Computed values

formula, space group, case, method, remark, total magnetic moment per atom [μ_B/atom]
rhombohedral CoZnO2, R-3m, initial symmetry R-3m, DFT (r2SCAN), not the ground state, 0.75